{"formula": "amorphous In-Ga-O with In:Ga = 1:2", "case": "O atom (neighbours Ga at 1.85 Å (which has 4 O), Ga at 1.87 Å (4 O), In at 2.37 Å (5 O); 2.79 Å from the defect) at an O vacancy (charge +1; the missing O was bonded to 1 In and 2 Ga; nearest metals Ga at 1.6 Å, In at 1.8 Å, Ga at 2.6 Å, Ga at 3.3 Å and In at 3.4 Å)", "xc": "r2SCAN meta-GGA", "remark": "not checked against measurements; a learned potential made the glass; this form is never the stable one in HSE06", "Fermi contact coupling A_iso of ¹⁷O [MHz]": -70.0, "principal value of A(¹⁷O) with the smallest magnitude [MHz]": -60.3, "oxygen-17 principal hyperfine parameter A of intermediate magnitude [MHz]": -60.6, "largest-magnitude principal value of the ¹⁷O hyperfine tensor [MHz]": -89.0}